We ran ωB97M-V/C-PCM//B3LYP-D4 on the aqueous reaction H2O2 + Sn(OH)2(CH3)(OSn(OH)2(CH3)) → Sn(OH)3(CH3) + Sn(OH)2(CH3)(OOH) (undissociated molecules at 1 mol/L in pure water, no explicit solvent) (remark: checked against only a few measurements) and found that its Gibbs energy of reaction at 25 °C is 4.4 kJ/mol.

We ran HSE on O vacancy close to the Al0.25Ga0.75N(0001)/Al2O3 interface (3.6 Å into amorphous Al2O3 from interface 1 (Ga face, (0001), of Al0.25Ga0.75N), site bonded to 3 Al) (remark: one site in one model; includes a wider rearrangement of the stack; not converged with the cell's size; a lower structure may be missing; this method missed its lab check) and found that its effective correlation energy U (charge +1) is -0.07 eV.